DFT results

At the r2SCAN level, Y2VO4(AsO4) [I-4m2] shows a piezoelectric stress coefficient e33 maximized over crystal orientation of 0.07 C/m2, a maximum longitudinal piezoelectric strain constant of 0.8 pC/N, a largest shear component of the piezoelectric strain tensor of 2.6 pC/N, a magnitude of the hydrostatic piezoelectric coefficient dh of 0.0 pC/N, a maximum g33 over all directions of 8.8 mV m/N and a max. thickness-mode k² of 0.0 %. According to r2SCAN, chalcopyrite CdSiAs2 [I-42d] has a root-mean-square displacement of Cd along one axis at 0 K of 0.045 Å, a root-mean-square displacement of Si along one axis at 0 K of 0.049 Å and a root-mean-square displacement of As along one axis at 0 K of 0.042 Å.